DFT results

With r2SCAN+rVV10, we obtain for Cd7ZnSe8 (P3m1) a computed min. direct gap of 1.043 eV.
With PBE+U, we obtain for CaNiF5 (C2/c) a magnetic moment of 0.0 Bohr magnetons per atom.
Calculations on the scandium indium yttrium nitride ScIn₂YN₄ (P3m1, No. 156) (+1.5% biaxial strain in the (11-20) plane) with DFT (r2SCAN) yield a cell volume per atom of 16 Å3/atom.
Calculations on the tungsten molybdenum silicide WMoSi₄ (C2/m, No. 12) (-1.5% uniaxial strain along [001]) with PET-MAD-S 1.6 (machine-learned potential) yield a cell volume per atom of 13 Å3/atom.
Calculations on the sodium lanthanum tin oxide NaLaSn₂O₆ (Amm2, No. 38) with DFT (PBE) yield a formation energy from the elements of -1.9 eV per atom.
Calculations on SnTe (Fm-3m) (on the lattice of GeTe) with revPBE (remark: doubtful) yield an electronic DOS in a window of about ±0.2 eV centered on the Fermi energy of 0.116 states/eV per atom.
With DFT (PBEsol), we obtain for the strontium magnesium selenide SrMgSe₂ (R-3m, No. 166) a conduction-band effective mass of 0.40 m0.
Calculations on MoFe3B3 (Cmcm) with DFT (PBE) yield a magnetic moment of 0.7 Bohr magnetons per atom.
With DFT (PBEsol), we obtain for Bi₄SSe (Pc, No. 7) an electronic DOS in a window of about ±0.4 eV centered on the Fermi energy of 0.472 states/eV per atom.
With PET-MAD-S 1.6 (machine-learned potential), we obtain for C₂SiTaTi₂ (P6₃mc, No. 186) a bulk modulus K of 185 GPa.
With DFT (r2SCAN), we obtain for ScPb2NbO6 (Pmm2) (+1.6% uniaxial strain along [010]) a strain energy of 1.774 meV per atom and a uniaxial stress (+ tensile, − compressive) of 2.701 GPa.
With MACE-MPA-0 (machine-learned potential), we obtain for the thallium silver tin sulfide Tl₂Ag₂SnS₄ (Ibam, No. 72) a bulk modulus K of 27 GPa.